First-principles data

In₃Ga₂AsSb₄ (space group Imm2), (100)-oriented surface, 6.7 Å film by MACE-MPA-0+D3(BJ) (machine-learned potential) → E_surf 0.62 J m-2
intermetallic LaNi₂Al₅ (space group Immm), (010)-oriented surface, 7.0 Å film by MACE-MPA-0 (machine-learned potential) → E_surf 1.47 J m-2